First-principles data

H/Ge(110) at a coverage of one H on every top-layer Ge atom, etch step (*Ge)(*GeH)2GeH + H2O(g) + H2O(g) → (*GeH)2GeH(OH) + *GeH + H2O(g) (H2O breaking the Ge-Ge back bond, with a second H2O as the proton's relay), 1.36 nm² slab model by HSE06-D3(BJ)//r2SCAN+rVV10 (remark: not checked against measurements) => co-adsorption energy of both molecules before reaction (negative if bound) -0.50 eV, reaction energy (from the separated reactants to the separated products) 0.73 eV, reaction energy (from the separated reactants to the separated products, at the best site found) 0.67 eV, reaction energy (from the separated reactants to the adsorbed products, before desorption) 0.64 eV, desorption energy of the gaseous product 0.09 eV
CH3CH2C adsorbed on Mo/Si-terminated tetragonal MoSi2(110) by optB88-vdW//rev-vdW-DF2 (remark: the same calculation in rev-vdW-DF2 missed its lab check) => formation energy (against CH4(g) and H2(g)) 1.43 eV
amorphous SiO2 with 4.1 OH per nm², reaction O-H* + AlMe2(OiPr) → O-AlMe(OiPr)* + CH4 (AlMe2(OiPr) = isopropoxodimethylaluminium) at a full inhibitor layer of (dimethylamino)trimethylsilane (bound by SiMe3(NMe2) + H* → SiC3H9* + C2H7N; 2.8 per nm²), less one molecule per cell,, 1.45 nm² cell, gas at 10 Pa by transition-state theory on ωB97M-V//r2SCAN+rVV10 (remark: not checked against measurements; an unconfirmed saddle; one patch of a glass that a learned potential made; the slab has a lower form; with estimated vibrations) => log10 of the rate constant of the reaction from the adsorbed state in s⁻¹ (250 °C) 5.7
amorphous HfO2 surface bearing 6.7 OH groups per nm², reaction Ta(NMe2)5 → Ta(NMe2)4* + NMe2* (with one of the surface's OH pulled off it and onto the Ta, so that the unit has no bond to the surface; Ta(NMe2)5 = pentakis(dimethylamido)tantalum), slab cell with a surface area of 1.19 nm² by rev-vdW-DF2//r2SCAN+rVV10 (remark: r2SCAN+rVV10 missed its lab check on barriers; a lower, reacted state exists; one patch of a glass that a learned potential made) => activation barrier (from the adsorbed state) 1.19 eV
H + GaF3 → HF + GaF2 (abstraction, gas phase) by PW6B95-D3(BJ)//ωB97X-D3(BJ) (remark: the same calculation in ωB97M-V missed its lab check on activation energies) => activation enthalpy at 298 K (from separated reactants, doublet path) 18.9 kJ/mol
oxygen vacancy, amorphous InGaZnO4, 3 K/ps cooling, sample mean by DD-PBE0 (remark: a learned potential made the glass; not checked against measurements; some of its traps are shallow in r2SCAN, and may ionise in a larger cell) => transition level below conduction band (+2/0, between each charge's most stable site) 0.16 eV
ZrAl3 intermetallic [I4/mmm, no. 139], (101) slab, outer planes as cut: Al/Al/Al/Zr at depths of 0.0/0.5/1.0/1.5 Å, axes: 4.0 × 4.0 × 17.3 Å by RPBE//rev-vdW-DF2 (remark: not checked against measurements) => surface energy (at mid-range chemical potentials) 1.67 J/m2
borosilicate glass (BSG) with 4 B atoms per 15 Si atoms (Si30B8O72 cell), one Ar atom by r2SCAN on r2SCAN+rVV10 geometries (remark: not checked against measurements; the glass is a bond-switching model) => solution energy at the lowest site (from the free gas, negative if bound, median over 5 cells) -0.08 eV
CH3C-covered Si-terminated CoSi2(111), lateral cell area: 1.12 nm² by RPBE//rev-vdW-DF2 (remark: not checked against measurements) => mean formation energy per adsorbate (0.9 per nm², against CH4(g) and H2(g)) 2.95 eV
extra H atom at the dangling bond of a Si atom bound to three C atoms in the vicinity of the SiO2/4H-SiC(1-100) interface, site 0.3 Å into 4H-SiC from slab interface 1 by HISS (remark: one site in one model; a lower structure may be missing; the same calculation in HSE06 missed its lab check) => passivation reaction energy (negative if exothermic) exchanging atoms with H2 molecules (Fermi level at mid-gap of 4H-SiC) -1.64 eV
gallium arsenide GaAs [F-43m, no. 216], As knock-on, primary knock-on atom with 4 bonds to Ga, given 17.2 eV of kinetic energy along [0.32 -0.48 1], 26° from head-on with a bonded neighbor, aimed 1.1 Å wide of the Ga atom 2.2 Å ahead, one 144-atom simulation at 0 K by r2SCAN meta-GGA (remark: not checked against measurements) => potential energy over the perfect crystal's (at the trajectory's highest frame) 14.29 eV
H_O (one H on an O site) in amorphous In-Ga-Zn oxide with In:Ga:Zn = 1:3:2, q = -1, H–Zn = 1.62 Å, H–Ga = 1.84 Å, nearest O at 2.48 Å from H by r2SCAN meta-GGA (remark: a learned potential made the glass; this method's wavenumbers just missed their lab check) => highest harmonic wavenumber of H 1656 cm-1, Bader charge of H -0.48 e